r2SCAN+rVV10 run on AgCo₂InTe₆ [P1] (remark: the magnetic order is undecided) finished: magnetization M = 0.20 μ_B/atom